Calculated properties

[r2SCAN+rVV10] (0001)-oriented GaN with NH2 (θ = 0.75) and NH3 (θ = 0.25) on separate top Ga atoms, after Cl-for-NH2 substitution at an areal density of 1.0 × 10¹⁴ cm⁻², 1.05 nm^2 surface supercell (remark: from a provisional projection; the polar slab has an unscreened field): mean Cl-Ga ICOHP (added Cl bonded to 1 Ga) = -5.13 eV, mean Cl-Ga bond order ICOBI (added Cl bonded to 1 Ga) = 0.63